{"compound": "low-density amorphous InGaZnO4 (5.24 g/cm³)", "system": "O atom (bonded to 3 In; 3.79 Å from the defect) at an O vacancy (charge 0; the missing O was bonded to 1 In and 2 Zn; nearest metals In at 1.7 Å, Zn at 1.7 Å, Zn at 2.9 Å, Ga at 3.1 Å and Ga at 3.3 Å)", "method": "r²SCAN", "remark": "not checked against measurements; a learned potential made the glass; with the core hole its sign may differ", "initial-state O 1s binding-energy shift (relative to its element's mean in the defect-free film) [eV]": -0.47, "initial-state O 1s binding-energy shift (relative to the same atom without the defect) [eV]": 0.03}